Calculated properties

According to PET-OMAD-S+D3(BJ) (machine-learned potential), SiSTe (space group P21/c) has a B0 of 23 GPa.
According to HISS, Co3PdNi6 (space group P21/m) has a theoretical electronic band gap of 0.0 eV.
According to hybrid DFT (HSE06), a neutral Zr vacancy in ZrMn2B2 (space group I4/mmm) (25-atom cell) has an average DOS within approximately ±0.4 eV of the Fermi level of 0.401 states/eV per atom, a near-EF spin polarization of -13.98 %, a M_tot per cell of 29.64 μ_B and a highest spin magnetic moment among all atomic sites of 3.209 μ_B.
According to mBEEF, Pt₂Pd₃Zn₂(100) (space group C2/m) (13.1-Å-thick slab) has an average DOS within approximately ±0.2 eV of the Fermi level of 0.769 states/eV per atom.
At the DFT (PBEsol) level, CaY₂Te₃(010) (space group Immm) (9.2-Å-thick slab) shows a theoretical electronic band gap of 0.0 eV.
According to HSE12, a neutral thorium vacancy in ThIrSi₃ (space group I4mm) (25-atom host supercell) has an average DOS within approximately ±0.4 eV of the Fermi level of 0.252 states/eV per atom.
According to HSE12s, InAl₂B₃N₆ (space group Cm) has a theoretical max. energy gap near EF of 2.955 eV and a theoretical energy gap between occupied and unoccupied states of 2.955 eV.
At the HLE17 level, a neutral chlorine vacancy in ZrSHCl (space group R3m) (28-atom host supercell) shows a M_tot per cell of 1 μ_B and a highest spin magnetic moment among all atomic sites of 0.179 μ_B.
At the PBEsol+DMFT level, an iron dopant on an iridium site in SrIr₂Zn (space group R3̄m) (substitution level 1/16) shows a largest lasting magnetic moment of any d shell in the paramagnetic regime of 2.211 μ_B and a highest instantaneous on-site magnetic moment of the d electrons of 2.479 μ_B.
At the HSEsol level, HfTi2Te6 (space group P-31m) shows an average DOS within approximately ±0.4 eV of the Fermi level of 0.299 states/eV per atom.
According to hybrid DFT (HSE06), a (101) slab of Ti₂Pd (approximately 12 Å thick, with Hf on the outermost Ti sites) has an average DOS within approximately ±0.2 eV of the Fermi level of 0.636 states/eV per atom.
At the r²SCAN+D4 level, InAlGa₃Sb₅ (space group Cm) shows a strong-absorption onset (α = 10 μm⁻¹) of 1.662 eV, a reflectivity R(λ = 589 nm) of 42.53 %, an optical constant n at 589 nm of 4.178, an optical constant n at 193 nm of 0.805 and an optical constant k at λ = 193 nm of 2.283.
According to DFT (PBEsol), InSbO₃(112̄0) (space group R3m) (5.9-Å-thick slab) has an average nearest-neighbor distance ⟨dNN⟩ of 2.001 Å, a vertical distance between the film's topmost and bottommost nuclei of 5.053 Å and a minimum distance between any two atoms of 1.945 Å.
At the HSE12 level, a (001) film of Au3Ga2Al (about 10 Å thick ({001} on the underlying tetragonal axes)) shows a vacuum work function of 4.0 eV.
At the PET-OMat-S (machine-learned potential) level, Ti₆Mo₂Al₃Co (space group Cmmm) shows a shear modulus (VRH average) of 60.46 GPa, a Young's modulus E in the Hill approximation of 156.9 GPa, a highest Gamma-point phonon wavenumber of the calculated cell of 328.4 cm-1, an energy relative to the composition-weighted average of Ti₃MoAl₂ and Ti₃MoCo₂ in their Cmmm forms of 8.176 meV/atom, a Poisson's ratio (Hill) of 0.297 and a polycrystalline P-wave velocity of 6.187 km s⁻¹.
At the vdW-DF3-opt1 level, YZrZn₂ (space group Fm3̄m) shows an average DOS within approximately ±0.4 eV of the Fermi level of 0.925 states/eV per atom.
At the rev-vdW-DF2 level, VSeSH (space group Pm) shows a median of the energy distribution of optical transitions of 3.244 eV, an energy relative to the composition-weighted average of VSe₂H and VS₂H in their R3m forms of -0.832 meV/atom and a hole effective mass (harmonic mean over directions) of 2.283 m_e.
According to hybrid DFT (HSE06), Cd₃HgS₃Te (space group Pmm2) has a theoretical max. energy gap near EF of 0.927 eV and a theoretical energy gap between occupied and unoccupied states of 0.927 eV.
At the MS0 level, a neutral helium interstitial in KGa (space group Pnma) (32-atom simulation cell, Ga-rich chemical potentials) (remark: doubtful: it includes the strain energy of another functional's geometry) shows a formation energy E_f of 0.3 eV.
At the DFT (r2SCAN) level, a selenium dopant on a tellurium site (next to 4 Hg) in Mg₃Hg₂ZnTe₆ (space group P3m1) (substitution level 1/18) shows a theoretical max. energy gap near EF of 0.552 eV and a theoretical energy gap between occupied and unoccupied states of 0.552 eV.
According to PET-OMAD-S (machine-learned potential), Ag2Cu3 (space group P4/nmm) has a formation enthalpy of 0.0 eV per atom.
At the DFT (PBEsol) level, LaRhNP(100) (space group P4/nmm) (3.9-Å-thick slab) shows an ionisation energy of 3.1 eV.
According to DFT (r2SCAN), a copper dopant on a zinc site in Au₃Ag₂Zn₂ (space group C2/m) (substitution level 1/8) has a ΔE_sub of 0.4 eV.
At the DFT (PBEsol) level, La₂AuAl₆Ge₄(101̄1) (space group R3̄m) (3.7-Å-thick slab) shows an average DOS within approximately ±0.2 eV of the Fermi level of 0.509 states/eV per atom.
According to DFT (r2SCAN), a niobium dopant on a tantalum site in TaRu₃B (space group Pm3̄m) (substitution level 1/8) has an average DOS within approximately ±0.4 eV of the Fermi level of 0.286 states/eV per atom.
At the DFT (r2SCAN) level, Nb₂Te₃ (space group P2₁/m) shows a volume per atom of 25 A^3/atom.
At the PET-OMAD-S (machine-learned potential) level, Pd₅PtB₄ (space group C2) shows a volume per atom of 12 A^3/atom.
At the MVS level, TlCuS (space group P4/nmm) shows a theoretical max. energy gap near EF of 0.385 eV and a theoretical energy gap between occupied and unoccupied states of 0.385 eV.
According to DD-RSH-CAM, ScIn₄GaN₆ (space group Cm) has a theoretical max. energy gap near EF of 1.704 eV and a theoretical energy gap between occupied and unoccupied states of 1.704 eV.
At the DFT (r2SCAN) level, a copper dopant on a palladium site in Sc₂Pd₂Ge (space group C2/c) (substitution level 1/12) shows an average DOS within approximately ±0.4 eV of the Fermi level of 0.497 states/eV per atom.
At the v2-sregTM level, Si substituting for Al (next to 9 Al and 3 Cr) in Cr5Al8 (space group R3m) (1 in 16) (remark: doubtful) shows an average DOS within approximately ±0.4 eV of the Fermi level of 0.714 states/eV per atom, a near-EF spin polarization of -8.08 %, a M_tot per cell of 10.35 μ_B and a highest spin magnetic moment among all atomic sites of 2.366 μ_B.
According to MACE-MPA-0 (machine-learned potential), Ba₂TaN₃(001) (space group C2/c) (13.2-Å-thick slab) has a surface energy σ of 0.6 J m⁻².